Task: estimate the vdW-DF3-opt1 result for BaPtBi3 [P1].
Answer: density of states N(E) averaged over approximately E_F ± 0.4 eV 0.502 states/eV per atom

Q: What does N12 give for Bi substituting for Ge in a sheet of AlGeTe3 (1 in 4)?
A: The density of states N(E) averaged over approximately E_F ± 0.4 eV is 0.433 states/eV per atom.